Within rSCAN, intermetallic TiNb2Cr in P4/mmm (remark: doubtful: it includes the strain energy of another functional's geometry) is found to have an E_f of 0.13 eV per atom.
ordered AlAs0.5Sb0.5 in P-4m2 was studied in HSE, where its E_f equals -0.43 eV per atom.
Within BEEF-vdW, NaNiO2 (sodium nickelate) in P21/c is found to have an E_f of -1.17 eV per atom.
Within MS1, InRhTe2 in R-3m is found to have an E_f of -0.26 eV per atom.
Sr2AuSb in Fm-3m was studied in PET-OMat-S (machine-learned potential), where its E_f equals -0.94 eV per atom.
ordered LaInSi0.5Ge1.5 in P3m1 was studied in GGA-PBEsol, where its E_f equals -0.50 eV per atom.
Hf3TiCN3 in P4mm was studied in DFT-LDA (remark: doubtful: it includes the strain energy of another functional's geometry), where its E_f equals -1.89 eV per atom.
P2SSe2 in R-3m was studied in rVV10, where its E_f equals 0.03 eV per atom.
Within HSE, Zr4SiC2S in P-6m2 is found to have an E_f of -1.21 eV per atom.
Within GGA-PBEsol, Ta2CuAl3 in R-3m is found to have an E_f of -0.36 eV per atom.
intermetallic HfV3 in Fm-3m was studied in OFR2, where its E_f equals 0.18 eV per atom.
Within DFT-LDA, Rb3LuCl6 (rubidium lutetium chloride) in R-3 is found to have an E_f of -2.30 eV per atom.